a-InGaZnO₄ at a low density of 5.53 g/cm³, O atom (bonded to 3 Ga; to 3 Ga and 1 Zn without the defect; 3.30 Å from the defect) at an O vacancy holding two H (charge 0; as two H on metals; the missing O was bonded to 1 In, 1 Ga and 1 Zn; nearest metals Zn at 2.6 Å, In at 2.6 Å, Ga at 2.7 Å, Zn at 2.9 Å and Zn at 3.2 Å)
functional: HSE06 on r2SCAN geometries
remark: such values missed their lab check; a learned potential made the glass
nuclear quadrupole coupling constant C_Q of ¹⁷O: 4.62 MHz

amorphous In-Ga-Zn oxide (In:Ga:Zn = 1:4:1), O atom (bonded to 3 Ga; 2.96 Å from the defect) at an O vacancy (charge 0; the missing O was bonded to 3 Ga; nearest metals Ga at 1.4 Å, Ga at 1.6 Å, Ga at 2.1 Å, Ga at 2.8 Å and Ga at 3.4 Å)
functional: r²SCAN
remark: such values missed their lab check; a learned potential made the glass
nuclear quadrupole coupling constant C_Q of ¹⁷O: 4.98 MHz
asymmetry parameter of the nuclear quadrupole interaction: 0.54

a-InGaZnO (In:Ga:Zn = 1:3:2), O atom (of a hydroxyl; neighbours Zn at 1.96 Å (which has 4 O), In at 2.11 Å (6 O); H at 0.985 Å; 0.98 Å from the defect) at an O vacancy holding two H (charge +2; as one H on metal and a hydroxyl; the missing O was bonded to 2 Ga and 1 Zn; nearest metals Ga at 1.7 Å, Zn at 1.9 Å, Ga at 2.5 Å, Ga at 3.1 Å and In at 3.5 Å)
functional: r²SCAN
remark: such values missed their lab check; a learned potential made the glass
nuclear quadrupole coupling constant C_Q of ¹⁷O: -5.94 MHz
asymmetry parameter of the nuclear quadrupole interaction: 0.77

amorphous Ga2O3, O atom (bonded to 3 Ga at 1.86 to 1.90 Å), defect-free, quenched sample 1
functional: r2SCAN with semicore states
remark: such values missed their lab check; a learned potential made the glass
nuclear quadrupole coupling constant C_Q of ¹⁷O: 6.43 MHz

a-InGaZnO (In:Ga:Zn = 1:3:6), O atom (bonded to 2 In, 1 Ga and 1 Zn; 3.23 Å from the defect) at an O vacancy (charge +2; the missing O was bonded to 1 In and 2 Zn; nearest metals In at 2.1 Å, Zn at 2.3 Å, Zn at 3.0 Å, Ga at 3.3 Å and Zn at 3.4 Å)
functional: LAK on r2SCAN geometries
remark: such values missed their lab check; a learned potential made the glass
nuclear quadrupole coupling constant C_Q of ¹⁷O: -3.64 MHz

a-InGaZnO (In:Ga:Zn = 3:1:1), O atom (bonded to 2 In and 1 Ga; 3.92 Å from the defect) at interstitial H (charge +1; as a hydroxyl; nearest metals In at 2.6 Å, In at 2.6 Å, In at 3.0 Å, Ga at 3.2 Å and In at 3.8 Å)
functional: LAK on r2SCAN geometries
remark: such values missed their lab check; a learned potential made the glass
nuclear quadrupole coupling constant C_Q of ¹⁷O: 3.88 MHz

a-InGaZnO (In:Ga:Zn = 2:1:3), O atom (bonded to 1 In, 1 Ga and 2 Zn; 3.31 Å from the defect) at interstitial H (charge -1; as H on metal; nearest metals In at 1.7 Å, Ga at 2.6 Å, Zn at 2.7 Å, Ga at 2.8 Å and Zn at 3.1 Å)
functional: r²SCAN
remark: such values missed their lab check; a learned potential made the glass; usually not the lowest form at this charge; includes a lasting rearrangement of the glass
nuclear quadrupole coupling constant C_Q of ¹⁷O: -1.02 MHz
asymmetry parameter of the nuclear quadrupole interaction: 0.57

amorphous In-Zn-O with In:Zn = 1:5, O atom (bonded to 1 In and 3 Zn at 1.97 to 2.20 Å), non-defective cell, melt-quench realization 2
functional: LAK on r2SCAN geometries
remark: such values missed their lab check; a learned potential made the glass
nuclear quadrupole coupling constant C_Q of ¹⁷O: 2.06 MHz

a-InGaZnO (In:Ga:Zn = 4:1:1), O atom (bonded to 3 In at 2.03 to 2.12 Å), non-defective cell, melt-quench realization 4
functional: r²SCAN
remark: such values missed their lab check; a learned potential made the glass
nuclear quadrupole coupling constant C_Q of ¹⁷O: 4.23 MHz
asymmetry parameter of the nuclear quadrupole interaction: 0.30

a-InGaZnO (In:Ga:Zn = 1:1:2), O atom (bonded to 2 In and 2 Zn; 3.68 Å from the defect) at an O vacancy holding two H (charge +2; as one H on metal and a hydroxyl; the missing O was bonded to 3 In and 1 Zn; nearest metals Zn at 1.9 Å, In at 2.0 Å, In at 2.3 Å, In at 2.9 Å and Zn at 3.7 Å)
functional: LAK on r2SCAN geometries
remark: such values missed their lab check; a learned potential made the glass
nuclear quadrupole coupling constant C_Q of ¹⁷O: -2.24 MHz

a-InGaZnO (In:Ga:Zn = 5:1:6), O atom (bonded to 2 In and 2 Zn; 3.57 Å from the defect) at interstitial H (charge -1; as H on metal; nearest metals Ga at 1.6 Å, Ga at 2.4 Å, Zn at 2.4 Å, Zn at 2.9 Å and In at 3.2 Å)
functional: HSE06 on r2SCAN geometries
remark: such values missed their lab check; a learned potential made the glass; usually not the lowest form at this charge
nuclear quadrupole coupling constant C_Q of ¹⁷O: -3.10 MHz

amorphous In-Ga-Zn oxide (In:Ga:Zn = 4:2:3), O atom (bonded to 3 In at 2.03 to 2.08 Å), defect-free, quenched sample 1
functional: LAK on r2SCAN geometries
remark: such values missed their lab check; a learned potential made the glass
nuclear quadrupole coupling constant C_Q of ¹⁷O: 3.87 MHz